DFT results

With r2SCAN on r2SCAN+rVV10 geometries, we obtain for an O atom (bonded to C; O-C 1.17 Å; one of 2 alike) of intact adsorbed tricarbonyl(1,3-cyclohexadiene)ruthenium on pristine Cu(111) (coverage 1.14 per nm²) (remark: at best metastable, as a reacted form is lower) a net Bader charge of the oxygen atom in the ground state of -1.17 e, a q_Bader(O) with the core hole (hole charge included) of -0.77 e, a change in adsorbate Bader electron population from the ground state to the core-hole state (overestimates electron transfer) of 0.94 and a range of initial-state O 1s core-level shifts among like atoms (max − min) of 0.06 eV. Calculations on a surface O atom (bonded to H and 2 Al; donating an H bond to O; 2.5 Å below the adsorbate-free surface's top heavy atom) beside intact adsorbed SiH3Cl on non-crystalline Al2O3 carrying 7.2 OH per nm² of surface (coverage 0.90 per nm²) with r2SCAN on r2SCAN+rVV10 geometries (remark: one small patch, and a learned potential made the glass; the surface is metastable, as it has a lower form; a bond of the surface opens) yield a net Bader charge of the oxygen atom in the ground state of -1.56 e and a q_Bader(O) with the core hole (hole charge included) of -0.92 e. With DFT (r2SCAN), we obtain for the V_Zn-S_O associate in B4 OZn (charge 0) an atoms-in-molecules (AIM) charge of one oxygen atom 2.0 Å from the defect's center of -1.12 e, an avg. Bader charge (2 Zn sites, 2.4 Å from defect center) of 1.16 e, an avg. Bader charge (2 O sites, 2.8 Å from defect center) of -1.24 e, an atoms-in-molecules (AIM) charge of one zinc atom 3.0 Å from the defect's center of 1.22 e, an atoms-in-molecules (AIM) charge of one zinc atom 3.1 Å from the defect's center of 1.27 e and an avg. Bader charge (2 Zn sites, 3.4 Å from defect center) of 1.28 e. With DFT (r2SCAN), we obtain for the V_O-F_O associate in alpha-quartz O2Si (charge -1, atom: O with 2 Si at 1.59 to 1.75 Å, 2.4 Å from the defect) a net Bader charge on O in the ground state of -1.61 e and a change in O Bader charge relative to the perfect crystal of 0.01 e. Calculations on the O_i-H_i associate in ordered Hf0.5Zr0.5O2 (space group No. 7) (polar orthorhombic phase, Hf and Zr in alternate (001) planes, charge -1, on the O site with 2 Hf at 2.04 to 2.14 Å and 1 Zr at 2.17 Å) with DFT (r2SCAN) yield an atoms-in-molecules (AIM) charge of one oxygen atom 3.9 Å from the defect's center of -1.33 e, an atoms-in-molecules (AIM) charge of one hafnium atom 4.3 Å from the defect's center of 2.64 e, an atoms-in-molecules (AIM) charge of one oxygen atom 4.4 Å from the defect's center of -1.33 e and an atoms-in-molecules (AIM) charge of one oxygen atom 4.7 Å from the defect's center of -1.32 e. With r2SCAN on r2SCAN+rVV10 geometries, we obtain for an O atom (in C3CoNO4; bonded to N, and to Si of the surface) of reacted Co(CO)3(NO) (inserted into a surface Si-Si bond) on Si(100)-(2×1), with one H on each dimer atom (coverage 0.85 per nm²) (remark: other products may be lower) a net Bader charge of the oxygen atom in the ground state of -1.03 e. Calculations on a surface O atom (bonded to 2 H and Hf; donating an H bond to O; 0.1 Å below the adsorbate-free surface's top heavy atom) beside reacted SiCl4 (split into Cl3Si (on O) and Cl (on Hf)) on non-crystalline HfO2 carrying 6.7 OH per nm² of surface (coverage 0.84 per nm²) with r2SCAN on r2SCAN+rVV10 geometries (remark: one small patch, and a learned potential made the glass; other products may be lower) yield a net Bader charge of the oxygen atom in the ground state of -1.31 e and a q_Bader(O) with the core hole (hole charge included) of -0.94 e. Calculations on a Zn_In center in bixbyite In2O3 (space group No. 206) (charge -1, on the In site with 6 O at 2.18 Å) with DFT (r2SCAN) yield an avg. Bader charge (6 O sites, 2.2 Å from defect center) of -1.28 e, an avg. Bader charge (6 In sites, 3.3 Å from defect center) of 1.93 e and an avg. Bader charge (3 In sites, 3.8 Å from defect center) of 1.93 e. Calculations on a surface O atom (bonded to 3 Ti, and to Hf of the adsorbate; 0.2 Å above the adsorbate-free surface's top heavy atom) beside intact adsorbed HfI4 on TiN(111), with a full layer of O in the places of the next N, and H on one O in three (coverage 1.08 per nm²) with r2SCAN on r2SCAN+rVV10 geometries (remark: an idealized termination) yield a net Bader charge of the oxygen atom in the ground state of -1.34 e and a q_Bader(O) with the core hole (hole charge included) of -0.84 e. With DFT (r2SCAN), we obtain for an O atom (bonded to 3 Hf at 2.06 to 2.10 Å; 3.5 Å into the monoclinic HfO2(010) from the electrode's outer plane) in a stack of monoclinic HfO2(010) between Mo(110) electrodes (remark: one small model of the interface) a ground-state net Bader charge on the oxygen atom of -1.34 e and an electron accumulation on the atom upon its core ionization, counted over bands within approx. 1 eV of the Fermi level of 0.00. With DFT (r2SCAN), we obtain for the V_O-C_O associate in m-O2Zr (charge 0, on the O site with 3 Zr at 2.05 to 2.16 Å and the O site with 4 Zr at 2.15 to 2.27 Å, atom: O with 4 Zr at 2.05 to 2.31 Å, 4.1 Å from the defect) a net Bader charge on O in the ground state of -1.33 e and a change in O Bader charge relative to the perfect crystal of 0.03 e. Calculations on an O atom (bonded to H and C, and to Ga of the surface; donating an H bond to N) of intact adsorbed EtOH on bare, unpassivated (10-10) GaN (coverage 1.01 per nm²) with r2SCAN on r2SCAN+rVV10 geometries (remark: at best metastable, as a reacted form is lower) yield a net Bader charge of the oxygen atom in the ground state of -1.22 e, a q_Bader(O) with the core hole (hole charge included) of -0.73 e and a change in adsorbate Bader electron population from the ground state to the core-hole state (overestimates electron transfer) of 0.29. With DFT (r2SCAN), we obtain for the Li_Zn-Al_Ga associate in GaInO4Zn (space group No. 10) (Ga and Zn ordered in rows, charge -1) an atoms-in-molecules (AIM) charge of one oxygen atom 2.8 Å from the defect's center of -1.32 e, an atoms-in-molecules (AIM) charge of one gallium atom 2.8 Å from the defect's center of 1.93 e, a Bader charge of one O atom 3.3 Å from the defect center (lower value of the 2 types at that distance) of -1.40 e, a q_Bader(O) for one atom 3.3 Å from the defect center (higher of 2 distinct values at this distance) of -1.29 e, an atoms-in-molecules (AIM) charge of one zinc atom 4.3 Å from the defect's center of 1.33 e and an atoms-in-molecules (AIM) charge of one gallium atom 4.3 Å from the defect's center of 1.93 e. With DFT (r2SCAN), we obtain for an As_O center in β-Ga2O3 (space group No. 12) (charge -1, on the O site with 3 Ga at 1.84 to 1.94 Å) an avg. Bader charge (3 O sites, 3.2 Å from defect center) of -1.31 e, an atoms-in-molecules (AIM) charge of one gallium atom 3.2 Å from the defect's center of 1.99 e, an atoms-in-molecules (AIM) charge of one oxygen atom 3.3 Å from the defect's center of -1.29 e, an atoms-in-molecules (AIM) charge of one oxygen atom 3.4 Å from the defect's center of -1.31 e and an avg. Bader charge (2 O sites, 4.8 Å from defect center) of -1.30 e. With DFT (r2SCAN), we obtain for O on N's site next to Si on N's site in β-Si3N4 (space group P63/m) (charge 0, on the N site with 3 Si at 1.73 to 1.74 Å, atom: O with 3 Si at 1.70 to 1.92 Å, part of the defect) a net Bader charge on O in the ground state of -1.69 e. Calculations on a H_i center in hexagonal La2O3 (charge -1) with DFT (r2SCAN) yield an avg. Bader charge (6 O sites, 2.6 Å from defect center) of -1.36 e, an avg. Bader charge (6 La sites, 2.7 Å from defect center) of 2.07 e, an avg. Bader charge (2 O sites, 3.0 Å from defect center) of -1.44 e, an avg. Bader charge (2 O sites, 4.6 Å from defect center) of -1.37 e and an avg. Bader charge (6 La sites, 4.9 Å from defect center) of 2.08 e. With r2SCAN on r2SCAN+rVV10 geometries, we obtain for an O atom (bonded to C, and to Si and Co of the surface) of intact adsorbed HCHO on (111)-oriented CoSi2 with a bare surface ending in the atomic planes Si, Co, Si (coverage 0.91 per nm²) a net Bader charge of the oxygen atom in the ground state of -1.29 e, a q_Bader(O) with the core hole (hole charge included) of -0.82 e and a change in adsorbate Bader electron population from the ground state to the core-hole state (overestimates electron transfer) of 0.53. Calculations on a V_O center in O4SiZr (space group No. 141) (charge 0, atom: O with 1 Si at 1.65 Å and 2 Zr at 2.14 to 2.24 Å, 2.4 Å from the defect) with DFT (r2SCAN) (remark: the vacancy's electrons may be shared out unevenly) yield a net Bader charge on O in the ground state of -1.49 e and a change in O Bader charge relative to the perfect crystal of -0.01 e. With DFT (r2SCAN), we obtain for the V_O-V_Mg associate in B1 MgO (charge -2, atom: O with 5 Mg at 1.98 to 2.05 Å, 2.2 Å from the defect) (remark: leaves out electrons in basins with no nucleus) a net Bader charge on O in the ground state of -1.64 e and a change in O Bader charge relative to the perfect crystal of 0.03 e. With DFT (r2SCAN), we obtain for In on Sn's site next to interstitial H in rutile SnO2 (space group P42/mnm) (charge 0, atom: O with 2 Sn at 2.02 to 2.03 Å and 1 In at 2.14 Å, 2.1 Å from the defect) a net Bader charge on O in the ground state of -1.28 e and a change in O Bader charge relative to the perfect crystal of 0.01 e. Calculations on an O atom (bonded to 3 Hf at 2.12 to 2.18 Å and 1 Ti at 2.25 Å; 5.1 Å from the defect's centre; 2.2 Å into the monoclinic HfO2(010) from the electrode's outer plane) at an O vacancy (4.2 Å into the monoclinic HfO2(010) from the electrode's outer plane) in a stack of monoclinic HfO2(010) between TiN(001) electrodes with DFT (r2SCAN) (remark: one small model of the interface; the stack has a lower, rebuilt form; atoms move off their sites) yield a ground-state net Bader charge on the oxygen atom of -1.40 e and an electron accumulation on the atom upon its core ionization, counted over bands within approx. 1 eV of the Fermi level of -0.01. Calculations on an O atom (bonded to C; one of 4 alike) of intact adsorbed W(CO)6 on bare, unpassivated (110) NiAl (coverage 1.08 per nm²) with r2SCAN on r2SCAN+rVV10 geometries (remark: at best metastable, as a reacted form is lower) yield a net Bader charge of the oxygen atom in the ground state of -1.13 e, a q_Bader(O) with the core hole (hole charge included) of -0.73 e, a change in adsorbate Bader electron population from the ground state to the core-hole state (overestimates electron transfer) of 0.92 and a range of initial-state O 1s core-level shifts among like atoms (max − min) of 0.14 eV.